1. homogeneous gas-phase protolytic reaction between MoOCl₄ and PH₃ producing MoO(PH₂)Cl₃ and HCl: PW6B95-D3(BJ)//ωB97X-D3(BJ) (remark: the same calculation in ωB97M-V missed its lab check on transition metals' reaction enthalpies) molar reaction enthalpy Δ_rH at T = 298 K 28.4 kJ mol⁻¹
2. homogeneous gas-phase protolytic reaction between SiCl₄ and PH₃ producing PH₂SiCl₃ and HCl: ωB97M-V//ωB97X-D3(BJ) molar reaction enthalpy Δ_rH at T = 298 K 67.0 kJ mol⁻¹, Gibbs free energy change for the reaction at 100 °C and 1 bar 60.7 kJ mol⁻¹, Gibbs free energy change for the reaction at 200 °C and 1 bar 58.9 kJ mol⁻¹, Gibbs free energy change for the reaction at 300 °C and 1 bar 56.9 kJ mol⁻¹, Gibbs free energy change for the reaction at 400 °C and 1 bar 54.9 kJ mol⁻¹
3. the gas-phase protolysis Sn(CH3)3F + HF → Sn(CH3)2F2 + CH4: ωB97M-V//ωB97X-D3(BJ) molar reaction enthalpy Δ_rH at T = 298 K -89.5 kJ mol⁻¹, Gibbs free energy change for the reaction at 100 °C and 1 bar -88.7 kJ mol⁻¹, Gibbs free energy change for the reaction at 200 °C and 1 bar -88.4 kJ mol⁻¹, Gibbs free energy change for the reaction at 300 °C and 1 bar -87.9 kJ mol⁻¹, Gibbs free energy change for the reaction at 400 °C and 1 bar -87.3 kJ mol⁻¹
4. homogeneous gas-phase protolytic reaction between Ti(OH)₃Cl and H₂O producing Ti(OH)₄ and HCl: ωB97M-V//ωB97X-D3(BJ) (remark: this method missed its lab check on transition metals' reaction enthalpies) molar reaction enthalpy Δ_rH at T = 298 K 29.6 kJ mol⁻¹, Gibbs free energy change for the reaction at 100 °C and 1 bar 31.5 kJ mol⁻¹, Gibbs free energy change for the reaction at 200 °C and 1 bar 31.8 kJ mol⁻¹, Gibbs free energy change for the reaction at 300 °C and 1 bar 31.9 kJ mol⁻¹, Gibbs free energy change for the reaction at 400 °C and 1 bar 31.8 kJ mol⁻¹
5. the gas-phase protolysis SiHCl2I + HI → SiCl2I2 + H2: PW6B95-D3(BJ)//ωB97X-D3(BJ) molar reaction enthalpy Δ_rH at T = 298 K -61.1 kJ mol⁻¹
6. abstraction CrO₂Cl₂(g) + CH₃(g) → CrO₂Cl(g) + CH₃Cl(g): PBE0-D3(BJ)//ωB97X-D3(BJ) (remark: the same calculation in ωB97M-V missed its lab check on transition metals' reaction enthalpies) molar reaction enthalpy Δ_rH at T = 298 K -71.3 kJ mol⁻¹
7. bimolecular gas-phase insertion step SiF₂ + CoCl₂ → Co(SiClF₂)Cl: r2SCAN-D4//ωB97X-D3(BJ) (remark: the same calculation in ωB97M-V missed its lab check on transition metals' reaction enthalpies; a ground state's spin is unsure) molar reaction enthalpy Δ_rH at T = 298 K -101.4 kJ mol⁻¹
8. homogeneous gas reaction in which SiHCl₃ and SiF₄ swap ligands to yield SiCl₃F and SiHF₃: r2SCAN-D4//ωB97X-D3(BJ) (remark: not checked against measurements) molar reaction enthalpy Δ_rH at T = 298 K 4.9 kJ mol⁻¹
9. gas-phase formation of SiH₂ISiHCl₂ and HI from SiH₂I₂ and SiH₂Cl₂ by silylation: r2SCAN-D4//ωB97X-D3(BJ) (remark: not checked against measurements) molar reaction enthalpy Δ_rH at T = 298 K 73.3 kJ mol⁻¹
10. homogeneous gas-phase protolytic reaction between Ta(NH₂)₃F₂ and NH₃ producing Ta(NH₂)₄F and HF: ωB97M-V//ωB97X-D3(BJ) (remark: this method missed its lab check on transition metals' reaction enthalpies) molar reaction enthalpy Δ_rH at T = 298 K 111.3 kJ mol⁻¹, Gibbs free energy change for the reaction at 100 °C and 1 bar 112.3 kJ mol⁻¹, Gibbs free energy change for the reaction at 200 °C and 1 bar 112.7 kJ mol⁻¹, Gibbs free energy change for the reaction at 300 °C and 1 bar 113.1 kJ mol⁻¹, Gibbs free energy change for the reaction at 400 °C and 1 bar 113.3 kJ mol⁻¹
11. gas-phase ligand exchange Ni(CH2CHCH2)Cp + In(CH3)3 → Ni(CH3)Cp + In(CH2CHCH2)(CH3)2: r2SCAN-D4//ωB97X-D3(BJ) (remark: not checked against measurements) molar reaction enthalpy Δ_rH at T = 298 K 142.7 kJ mol⁻¹
12. gas-phase ligand exchange Ru(acac)2(CO)2 + AlCl3 → Ru(acac)Cl(CO)2 + Al(acac)Cl2, acac: acetylacetonate: r2SCAN-D4//ωB97X-D3(BJ) (remark: not checked against measurements) molar reaction enthalpy Δ_rH at T = 298 K -67.8 kJ mol⁻¹
13. MeCpPtMe3 + CH₃CH₂OH gas-phase protolysis to Pt(CH₃CH₂O)(CH₃)₃ + MeCpH, MeCpH: 1-methylcyclopentadiene: PBE0-D3(BJ)//ωB97X-D3(BJ) (remark: the same calculation in ωB97M-V missed its lab check on transition metals' reaction enthalpies) molar reaction enthalpy Δ_rH at T = 298 K 144.5 kJ mol⁻¹
14. the gas-phase protolysis WH(O)2Cl + H2 → WH2(O)2 + HCl: CCSD(T)//ωB97X-D3(BJ) (remark: the same calculation in ωB97M-V missed its lab check on transition metals' reaction enthalpies) molar reaction enthalpy Δ_rH at T = 298 K 141.7 kJ mol⁻¹
15. the gas-phase ligand exchange IrHF5 + BH3 → IrH2F4 + BH2F: PW6B95-D3(BJ)//ωB97X-D3(BJ) (remark: not checked against measurements; a species has a lower, rearranged form; strong spin-orbit coupling is left out) molar reaction enthalpy Δ_rH at T = 298 K -291.3 kJ mol⁻¹
16. ligand swap between (COD)Ru(CH₂CHCH₂)₂ and Al(CH₃)₃ in the gas phase, forming (COD)Ru(CH₂CHCH₂)(CH₃) + Al(CH₂CHCH₂)(CH₃)₂, cod: 1,5-cyclooctadiene: PW6B95-D3(BJ)//ωB97X-D3(BJ) (remark: not checked against measurements) molar reaction enthalpy Δ_rH at T = 298 K 126.2 kJ mol⁻¹
17. homogeneous gas reaction in which Al(CH₃)₂Cl and SiH(CH₃)₃ swap ligands to yield AlH(CH₃)₂ and SiCl(CH₃)₃: ωB97M-V//ωB97X-D3(BJ) (remark: not checked against measurements) molar reaction enthalpy Δ_rH at T = 298 K 56.5 kJ mol⁻¹, Gibbs free energy change for the reaction at 100 °C and 1 bar 56.9 kJ mol⁻¹, Gibbs free energy change for the reaction at 200 °C and 1 bar 56.9 kJ mol⁻¹, Gibbs free energy change for the reaction at 300 °C and 1 bar 56.7 kJ mol⁻¹, Gibbs free energy change for the reaction at 400 °C and 1 bar 56.5 kJ mol⁻¹
18. the gas-phase ligand exchange NiH(tmeda)Cl + BH3 → NiH2(tmeda) + BH2Cl, tmeda: tetramethylethylenediamine: r2SCAN-D4//ωB97X-D3(BJ) (remark: not checked against measurements; a ground state's spin is unsure) molar reaction enthalpy Δ_rH at T = 298 K 21.4 kJ mol⁻¹
19. homogeneous gas reaction in which InH₂Cl and BH₃ swap ligands to yield InH₃ and BH₂Cl: r2SCAN-D4//ωB97X-D3(BJ) (remark: not checked against measurements) molar reaction enthalpy Δ_rH at T = 298 K 24.8 kJ mol⁻¹
20. homogeneous gas-phase protolytic reaction between W(NH₂)₃Cl₂ and NH₃ producing W(NH₂)₄Cl and HCl: r2SCAN-D4//ωB97X-D3(BJ) (remark: the same calculation in ωB97M-V missed its lab check on transition metals' reaction enthalpies; strong spin-orbit coupling is left out) molar reaction enthalpy Δ_rH at T = 298 K 56.7 kJ mol⁻¹
21. gas-phase protolysis InCp + CH3C(O)OH → In(CH3C(O)O) + CpH: ωB97M-V//ωB97X-D3(BJ) molar reaction enthalpy Δ_rH at T = 298 K -0.5 kJ mol⁻¹, Gibbs free energy change for the reaction at 100 °C and 1 bar -5.4 kJ mol⁻¹, Gibbs free energy change for the reaction at 200 °C and 1 bar -6.3 kJ mol⁻¹, Gibbs free energy change for the reaction at 300 °C and 1 bar -7.1 kJ mol⁻¹, Gibbs free energy change for the reaction at 400 °C and 1 bar -7.8 kJ mol⁻¹
22. abstraction ScBr₃(g) + CH₃(g) → ScBr₂(g) + CH₃Br(g): r2SCAN-D4//ωB97X-D3(BJ) (remark: the same calculation in ωB97M-V missed its lab check on transition metals' reaction enthalpies) molar reaction enthalpy Δ_rH at T = 298 K 172.1 kJ mol⁻¹
23. the gas-phase protolysis MoCl3I + HI → MoCl2I2 + HCl: r2SCAN-D4//ωB97X-D3(BJ) (remark: the same calculation in ωB97M-V missed its lab check on transition metals' reaction enthalpies) molar reaction enthalpy Δ_rH at T = 298 K -6.1 kJ mol⁻¹
24. homogeneous gas reaction in which RuOF₄ and AlI₃ swap ligands to yield RuOF₃I and AlFI₂: PW6B95-D3(BJ)//ωB97X-D3(BJ) (remark: not checked against measurements) molar reaction enthalpy Δ_rH at T = 298 K -115.2 kJ mol⁻¹